Calculated properties

We ran N12 on a Ti_Ge center in Fe3Ge (Pm-3m, No. 221) (on 1 of 8 sublattice sites) (remark: doubtful) and found that its density of states within about 0.4 eV of the Fermi level is 0.960 states/eV per atom, its spin polarisation near the Fermi level is -47.37 %, its net spin moment of the cell is 48.57 μB and its largest spin moment on one atom is 2.096 μB. When cubic V3Si is calculated with rev-vdW-DF2, the density of states within about 0.4 eV of the Fermi level is 1.280 states/eV per atom. We ran HSE12s on a F_i^{0} center in Ga3AlN3As (Cm, No. 8) (32 atoms/cell) and found that its density of states within about 0.4 eV of the Fermi level is 0.045 states/eV per atom. When TaRuSi (P21/m, No. 11) is calculated with DFT-r2SCAN, the density of states within about 0.4 eV of the Fermi level is 0.582 states/eV per atom.